Calculated properties

crystal	symmetry	case	theory	remark	result
alpha-tellurium dioxide	-	rhodium atom occupying a tellurium lattice site (RhTe)	r2SCAN	this charge state isn't settled	net atomic charge of Rh from Bader analysis, defect charge state 0 1.60 e
A-lanthana	-	platinum interstitial (Pt_i), in the most stable geometry along its diffusion pathway	HSE06	a rival form or path lies close; not checked against measurements	minimum principal component of the elastic dipole tensor for q = 0 (positive = expansive) 12.7 eV; intermediate eigenvalue of the elastic dipole tensor in charge state 0 (positive for lattice expansion) 16.5 eV; largest eigenvalue of the defect force-dipole tensor at charge 0 (positive when the defect expands the lattice) 29.9 eV
hydroxylated (111) surface of bixbyite In2O3 with a bridging OH density of 3.4 nm⁻²	-	band of the bend of OH bonded to Hf and In (mixed with the Hf-O stretch of OH bonded to Hf and In; the lower in wavenumber of 2 such; one mode per cell) at the reacting site after the step O-H* + HfCl4 → O-HfCl3* + HCl, cell covering 1.8 square nanometres	PBEsol	such values missed their lab check in r2SCAN+rVV10; the product may have lower forms	wave number (harmonic) 533 cm-1
amorphous In-Ga oxide (In:Ga = 2:1)	-	O atom (bonded to 3 In and 1 Ga; to 3 In without the defect; 3.63 Å from the defect) at two interstitial H from a split H2 (charge 0; as one H on metal and a hydroxyl; the metals nearest to either H are In at 1.8 Å, Ga at 2.6 Å, In at 2.7 Å, In at 2.7 Å and In at 2.8 Å)	LAK on r2SCAN geometries	such values missed their lab check; a learned potential made the glass	¹⁷O quadrupole coupling constant (C_Q) 2.99 MHz
H-terminated Si0.25Ge0.75(001)-(2×1) apart from the reaction site	-	reaction Cl* + H* → HCl(g) (recombinative desorption) at neighbouring atoms of two dimers in one row (Si-Cl and Si-H), cell cross-section 2.51 nm² parallel to the surface	transition-state theory on r2SCAN+rVV10	this method missed its lab check on barriers; a lower path may exist; one random arrangement of the alloy; the products lie above the transition state	log10 of the rate coefficient for crossing the barrier, in s⁻¹, at 300 °C -12.3; log10 of the rate coefficient for crossing the barrier, in s⁻¹, at 400 °C -8.3; log10 of the rate coefficient for crossing the barrier, in s⁻¹, at 500 °C -5.4
gaseous Ir(CO)2(NO)	-	name: dicarbonyl(nitrosyl)iridium	binary-encounter-Bethe (BEB) theory on G0W0 levels//ωB97X-D3(BJ)	not checked against measurements	total electron impact ionisation cross-section at 10 eV 0.332 Å²; total electron impact ionisation cross-section at 12 eV 1.41 Å²; total electron impact ionisation cross-section at 15 eV 2.91 Å²; total electron impact ionisation cross-section at 20 eV 5.67 Å²; total electron impact ionisation cross-section at 30 eV 10.3 Å²; total electron impact ionisation cross-section at 50 eV 14.4 Å²
near-interfacial oxygen vacancy in the Al2O3/Ge(001) system	-	depth 6.0 Å in a-Al2O3 from interface 1, top Ge(001) face/Al2O3, site bound to 3 Al	r2SCAN	one site in one model; one charge is only metastable; includes a wider rearrangement of the stack; the same calculation in HSE06 missed its lab check	E(+1/0) − EV, with EV of Ge 1.15 eV
Ru(0001) (clean surface)	-	surface Ru atom (bonded to 9 Ru, and to 2 C and Cr of the adsorbate; 0.2 Å above the adsorbate-free surface's top heavy atom; one of 3 alike) beside intact adsorbed Cr(CO)6, adsorbate coverage of 0.99 per nm²	r2SCAN on r2SCAN+rVV10 geometries	at best metastable, as a reacted form is lower	Bader effective charge of ruthenium in the ground state 0.13 e; Ru Bader charge (core-hole state, incl. hole charge) -0.16 e
GeH2(OCH3)2 + CH3OH → GeH(OCH3)3 + H2 (gas-phase protonolysis)	-	-	ωB97M-V//ωB97X-D3(BJ)	this method missed its lab check on activation energies	ΔH‡ (298 K, singlet path, vs. separated reactants) 135.8 kJ/mol
the aqueous cleavage of the Si-O bond of Si(OH)-O at a corner of the cube Si8O12, whose other corners bear H (a cluster model of SiO2) by acid hydrolysis with H3O⁺	-	3 further explicit waters, etchant at 1 mol/L, associative path	ωB97M-V/SMD//B3LYP-D4	this method missed its lab check; probably too high, as the hydronium must stay beside the bond	Eel(reactant complex) − Eel(separated reactants) -32.2 kJ/mol; electronic energy ΔE of transition state 1 (hydrogen transfer and Si–O bond formation) referenced to the free reactants 20.3 kJ/mol; electronic energy of the first intermediate (adduct) relative to the separated reactants 18.3 kJ/mol; ΔE(TS2, 2 H transfers) relative to separated reactants 40.8 kJ/mol; relative electronic energy of the second intermediate (adduct, separated reactants set to zero) 35.3 kJ/mol; ΔE(TS3, Si–O cleavage) relative to isolated reactants 40.0 kJ/mol
an extra Al atom in amorphous Ge2As3Se5	-	mean over cells' lowest sites	r2SCAN+rVV10 on r2SCAN geometries	not checked against measurements; a learned potential made the glass; the guest binds to a flaw of the glass in some cells; a charge between them is left out, as it didn't stay on the guest; inside a band	charge-state transition level (+/3+) referenced to the VBM -0.15 eV
O vacancy with added N near the amorphous HfO2/amorphous SiO2 interface (model 2)	-	1.0 angstroms inside the HfO2 (amorphous) from interface 1	HSE06	one site in one model; this method missed its lab check	one third of the trace of the 14N hyperfine tensor A, atom with the most spin, charge state +2 35.2 MHz
interstitial N near the a-Al2O3/a-InGaZnO4 interface	-	1.1 Å into the amorphous InGaZnO4 from interface 1, bonded to 1 Ga + 2 O at charge +3, bonded to 1 Al + 1 Ga + 1 O + 1 Zn at charge -1	HSE06	one site in one model; a metastable level; the glass itself may hold the carrier; not converged with the cell's size; this method missed its lab check	(+3/+2) charge transition level above the a-InGaZnO4 VBM 2.22 eV; CTL (+3/+2) depth below the a-InGaZnO4 CBM 0.41 eV; (+3/+2) charge transition level above the a-Al2O3 VBM 1.82 eV; CTL (+3/+2) depth below the a-Al2O3 CBM 3.62 eV
hydroxylated m-HfO2(001) surface with 7.6 nm⁻² of bridging OH	-	reaction O-H* + O-SiH(NMe2)2* → (O)2SiH(NMe2)* + HNMe2 (later ligand exchange; following O-H* + SiH(NMe2)3 → O-SiH(NMe2)2* + HNMe2; the grafted Si is bonded to one O of the surface), calculated in a cell of 1.06 square nanometers	rev-vdW-DF2//r2SCAN+rVV10	not checked against measurements	reaction energy ΔE with the products at infinite separation 0.92 eV; reaction energy at the most stable site found, to the separated products 0.17 eV
N_O-F complex near the a-HfO2/a-In2O3 interface	-	2.3 angstroms inside the In2O3 (amorphous) from interface 1	TASK	one site in one model; shallow levels aren't counted; includes a wider rearrangement of the stack	stable charge state q at EF = EV (amorphous In2O3) 6 e; defect charge state with the Fermi level at the conduction band edge of amorphous In2O3 3 e
unpassivated Si(100) reconstructed into asymmetric dimers with p(2×2) periodicity	-	band of the antisymmetric C-H stretch of CH3 bonded to N (the higher in wavenumber of 2 such; 2 modes per cell) at the reacting site after the step SiMe3(NMe2) → SiMe3* + NMe2*, cell covering 1.2 square nanometres	r2SCAN+rVV10	not checked against measurements; the product may have lower forms	infrared band strength per cell for out-of-plane polarisation 11 km/mol
homogeneous gas reaction in which Ir(CH2CHCH2)(CO)3 oxidatively adds HI to afford IrH(CH2CHCH2)I(CO)3	-	-	ωB97X-D3(BJ)	-	Hirshfeld charge of Ir in the first reactant 0.07 e; I–H bond length (reacting bond, second reactant) 1.61 Å; Mayer's bond order for the reacting iodine-hydrogen bond in the second-listed reactant 0.99; Hirshfeld charge on I in the second reactant -0.06 e
amorphous InGaZnO_x (In/Ga/Zn molar ratio 2/3/1)	-	Zn atom (bonded to 6 O; to 5 O without the defect; 2.23 Å from the defect) at an O vacancy (charge +2; the missing O was bonded to 1 In, 2 Ga and 1 Zn; nearest metals In at 2.0 Å, Ga at 2.0 Å, Zn at 2.2 Å, Ga at 2.4 Å and Ga at 3.4 Å)	HSE06 on r2SCAN geometries	such values missed their lab check; a learned potential made the glass; includes a lasting rearrangement of the glass; the sign means little, as η is near 1	⁶⁷Zn NMR quadrupolar coupling parameter C_Q 11.7 MHz
NbC	Fm-3m	Ge migration by the interstitial mechanism	r2SCAN	-	QTAIM charge of Ge in the ground-state configuration -0.54 e; magnetic moment of Ge in the lowest-energy state 0 μ_B; defect relaxation volume in the ground state 21.7 Å^3; shortest Ge–C interatomic distance in the most stable configuration 1.93 Å; shortest Ge–Nb interatomic distance in the most stable configuration 2.48 Å
amorphous In-Ga oxide (In:Ga = 1:5)	-	Ga atom (bonded to 5 O; 3.56 Å from the defect) at an O vacancy holding one H (charge -1; as H on metal; the missing O was bonded to 4 Ga; nearest metals Ga at 1.4 Å, Ga at 1.8 Å, Ga at 2.3 Å, Ga at 2.5 Å and Ga at 3.3 Å)	r2SCAN	such values missed their lab check; a learned potential made the glass; it may ionize in a larger cell; metals trap two of the electrons, and in HSE06 such forms are almost never as stable as charge +1; the sign means little, as η is near 1	⁷¹Ga QCC (C_Q) -22.7 MHz; quadrupolar asymmetry 0.94
BN (boron nitride)	F-43m, cubic	B PKA, 4-fold coordinated by N, 184 atoms in the cell, 0 K, knock-on direction ≈3° from [100] and 53° from an outward bond vector, B atom 3.6 Å ahead and 0.2 Å off that line	r2SCAN molecular dynamics	not checked against measurements	displacement threshold energy Ed for creating a stable defect of any kind 34.2 eV; Ed (Frenkel defect, not necessarily of the primary knock-on atom) 34.2 eV
TiB2 (titanium diboride)	P6/mmm, hexagonal	indium diffusion by exchange with a vacancy, Ti-site substitutional–vacancy pair, vacancy also on the Ti site	r2SCAN	not checked against measurements; may not be converged with the cell's size	Eb(solute–vacancy), with Eb > 0 for attraction 0.22 eV
bare TiN(100) facet	-	reaction GaEt3 → GaEt2* + Et* (dissociative adsorption), cell cross-section 1.16 nm² parallel to the surface	r2SCAN+rVV10	this method missed its lab check on barriers; a structure isn't fully relaxed	surface reaction barrier from the adsorbed reactant, E_act 0.79 eV; ETS relative to separated reactants -0.93 eV; Ea,rev 0.06 eV; maximum uphill energy along the reaction pathway, from any state to any later one 0.79 eV
Ruddlesden-Popper Sr5Ti4O13 with 2 Sr replaced by La and 2 Ti replaced by Al per 2 formula units	-	lowest-energy configuration in the search, zero-stress geometry, symmetry P-1	HSE06 on r2SCAN+rVV10 geometries	not checked against measurements; its symmetry isn't settled	computed electronic band gap 3.45 eV
amorphous InGaZnO4 slab bearing 6.9 OH per square nanometer of surface	-	band of the Ga-O stretch of OH bonded to Ga (one mode per cell) at the reacting site before the step O-SnMe3* + H2O → O-SnMe2(OH)* + CH4 (earlier: SnMe4 binds at O-H and loses Me as CH4), cell covering 1.2 square nanometres	rev-vdW-DF2	such values missed their lab check in r2SCAN+rVV10; one small patch, and a learned potential made the glass	wave number (harmonic) 581 cm-1
reactant adduct in the vapor-phase ligand-exchange step ScBr3 + SiH(CH3)3 → ScHBr2 + SiBr(CH3)3	-	singlet state	PBE0-D3(BJ)//ωB97X-D3(BJ)	not checked against measurements	ΔH(298 K) relative to separated reactants -79.6 kJ/mol
zinc-blende GaAs	F-43m	Ga on As's site next to S on As's site, charge 0, spin 1/2, about C1 symmetry, nucleus: As with 4 Ga at 2.45 to 2.49 Å, 3.94 Å from the atom with the most spin	DD-PBE0 on HSE06 geometries	sensitive to the k-mesh; the isotropic part lacks core polarization	⁷⁵As isotropic hfcc 50.8 MHz; ⁷⁵As anisotropic HFCC (A∥ − A_iso)/2 22.6 MHz
second transition state in the aqueous cleavage of the Si-O bond of Si(OSiH3)3-OSiH3 (a cluster model of SiO2) by HF with HCl	-	3 further explicit waters, etchant at 1 mol/L, its parts already together, associative path; at this point: H transfer	ωB97M-V/SMD//B3LYP-D4	-	WBI(Si–O_leaving) 0.46; IAO charge on the central Si atom 1.90 e; IAO-derived partial atomic charge on the O being displaced -0.91 e
SiH3OCH(CH3)2 adsorbed on Ti5Si3(0001) exposing both Si and Ti atoms	-	-	rev-vdW-DF2	the program warned about an electronic state	r_max(Si–H), adsorbate-internal bonds 1.66 Å
hydroxylated alpha-Al2O3 (0001) carrying 15.3 × 10¹⁴ bridging OH/cm²	-	gain peak (mostly the antisymmetric C-H stretch of CH2 bonded to two C) in the infrared difference spectrum (after less before, reacting groups only, field normal to the surface, 20 cm-1 line width) of the step O-H* + Si(nPr)Cl3 → O-Si(nPr)Cl2* + HCl, cell covering 1.4 square nanometres	r2SCAN+rVV10	not checked against measurements; the product may have lower forms	increase in infrared intensity per cell (equivalent single line of the same height) 14 km/mol
reaction Rh(CH2CHCHCH2)(Cp)* → Rh(CH2CHCCH2)(Cp)* + H* on Rh(111) precovered with 5.7 NH per nm²	-	1.57 nm² of surface per periodic cell	harmonic transition-state theory on r2SCAN+rVV10//rev-vdW-DF2	the same calculation in rev-vdW-DF2 missed its lab check on clean surfaces' barriers; the slab's lower magnetic state isn't used; may be too fast, as any rise to the separated fragments isn't counted	log10 of the reactive sticking probability at 300 °C, assuming no blocking by the layer -2.3
rock-salt CaO with 2 Be for Ca in 16 formula units	-	one quasi-random cell, stress-free, space group P-1, pseudocubic axes a ≤ b ≤ c	LDA	the same calculation in PBEsol on the r2SCAN+rVV10 structure missed its lab check	optical dielectric constant ε_opt (E ∥ a) 3.73; ε∞ along b 3.73; high-frequency dielectric constant along c 3.72